Computed values

According to DFT (r2SCAN), dissakisite-(La) (CaLaMgAl$_{2}$Si$_{3}$O$_{12}$(OH)) has a distance to the convex hull of 0.0 meV per atom, an E$_{coh}$ of 6.27 eV/atom and a ρ of 3.93 g/cm^3.
According to DFT (r2SCAN), O7 Sr1 Ti2 Zn2 [Imm2] has a distance to the convex hull of 56 meV per atom, an E$_{coh}$ of 5.60 eV/atom and a ρ of 4.85 g/cm^3.
At the r²SCAN+rVV10 level, Br6 O1 Sr4 [P6$_{3}$mc] shows a distance to the convex hull of 0.0 meV per atom, an E$_{coh}$ of 4.37 eV/atom and a ρ of 4.46 g/cm^3. Measurements on it find a density of 4.47 g/cm³ (hexagonal, X-ray density).
According to r²SCAN+rVV10, Sc2SnTe4 [C2/m] has a distance to the convex hull of 44 meV per atom, an E$_{coh}$ of 4.20 eV/atom, a ρ of 5.37 g/cm^3 and a ΔH$_{f}$ (incl. SOC) of -1.056 eV/atom.
According to DFT (r2SCAN), O2 Se1 Y2 [P$\bar{3}$m1] has a distance to the convex hull of 0.0 meV per atom, an E$_{coh}$ of 6.71 eV/atom and a ρ of 5.54 g/cm^3.
At the DFT (r2SCAN) level, Lu4 O9 Sr3 [R32] shows a distance to the convex hull of 68 meV per atom, an E$_{coh}$ of 6.50 eV/atom and a ρ of 7.50 g/cm^3.
According to DFT (r2SCAN), La1 Mn2 N1 Si1 [Cmcm] has a distance to the convex hull of 0.0 meV per atom, an E$_{coh}$ of 4.85 eV/atom and a ρ of 6.02 g/cm^3.
According to DFT (r2SCAN), double perovskite Ba2MgUO6 has a distance to the convex hull of 0.0 meV per atom, an E$_{coh}$ of 6.14 eV/atom, a ρ of 7.12 g/cm^3 and a ΔH$_{f}$ (incl. SOC) of -3.339 eV/atom. Experimentally, it has a formation enthalpy of -3245.9 kJ/mol, or -3.3641 eV/atom (298.15 K).
At the DFT (r2SCAN) level, K1 O3 Pd1 Sm1 [C2/m] (remark: 4f levels left out) shows a distance to the convex hull of 0.0 meV per atom and a ρ of 6.23 g/cm^3.
According to DFT (r2SCAN), Na6CdCl8 [Fm-3m] has a distance to the convex hull of 0.0 meV per atom, an E$_{coh}$ of 3.15 eV/atom and a ρ of 2.51 g/cm^3.
At the DFT (r2SCAN) level, F6 Ge1 Sr1 [R$\bar{3}$] shows a distance to the convex hull of 23 meV per atom, an E$_{coh}$ of 4.68 eV/atom and a ρ of 3.80 g/cm^3.
At the r²SCAN+rVV10 level, Hg4 Mg1 S5 [P3m1] shows a distance to the convex hull of 52 meV per atom, an E$_{coh}$ of 2.50 eV/atom, a ρ of 6.56 g/cm^3 and a ΔH$_{f}$ (incl. SOC) of -0.491 eV/atom.
At the DFT (r2SCAN) level, Cu1 Na1 Te1 [P4/nmm] shows a distance to the convex hull of 34 meV per atom, an E$_{coh}$ of 3.00 eV/atom, a ρ of 5.26 g/cm^3 and a ΔH$_{f}$ (incl. SOC) of -0.576 eV/atom.
According to DFT (r2SCAN), Cu2CdSiSeS3 [Cm] has a distance to the convex hull of 14 meV per atom, an E$_{coh}$ of 3.71 eV/atom and a ρ of 4.63 g/cm^3.
At the DFT (r2SCAN) level, Li6 N4 W1 [P4$_{2}$/nmc] shows a distance to the convex hull of 0.0 meV per atom, an E$_{coh}$ of 4.24 eV/atom, a ρ of 4.33 g/cm^3 and a ΔH$_{f}$ (incl. SOC) of -0.909 eV/atom.
At the r²SCAN+rVV10 level, Ag2 Cu1 Te4 V1 [P$\bar{4}$2m] shows a distance to the convex hull of 63 meV per atom, an E$_{coh}$ of 3.37 eV/atom, a ρ of 6.00 g/cm^3 and a ΔH$_{f}$ (incl. SOC) of -0.190 eV/atom.
At the r²SCAN+rVV10 level, Ge1 Pd1 Se3 [C2/m] shows a distance to the convex hull of 0.0 meV per atom, an E$_{coh}$ of 3.67 eV/atom and a ρ of 5.65 g/cm^3.
At the DFT (r2SCAN) level, cubic BaZrO$_{3}$ shows a distance to the convex hull of 0.0 meV per atom, an E$_{coh}$ of 6.85 eV/atom and a ρ of 6.18 g/cm^3. In experiments on it, the density is 6.232 g/cm³ (perovskite type, X-ray cell volume).
According to r²SCAN+rVV10, Ag1 Ba1 S3 Tb1 [C2/m] (remark: 4f levels left out) has a distance to the convex hull of 21 meV per atom and a ρ of 5.65 g/cm^3.
At the r²SCAN+U level, AgFeF4 [Cmcm] shows a distance to the convex hull of 11 meV per atom and a ρ of 4.83 g/cm^3.
According to DFT (r2SCAN), Cu2 Na2 O11 Si4 [P$\bar{1}$] has a distance to the convex hull of 24 meV per atom, an E$_{coh}$ of 5.54 eV/atom and a ρ of 2.92 g/cm^3.
According to r²SCAN+U, perovskite FeTiO$_{3}$ has a distance to the convex hull of 63 meV per atom and a ρ of 4.97 g/cm^3. In the lab, FeTiO3 (ilmenite, R-3) shows a density of 4.7 g/cm³ (specific gravity).
At the DFT (r2SCAN) level, Ba1 C4 O4 [I4/mcm] shows a distance to the convex hull of 320 meV per atom, an E$_{coh}$ of 6.14 eV/atom and a ρ of 3.29 g/cm^3.
At the r²SCAN+U level, Eu2 Mn1 O7 Si2 [P$\bar{4}$2$_{1}$m] shows a distance to the convex hull of 0.0 meV per atom and a ρ of 5.15 g/cm^3.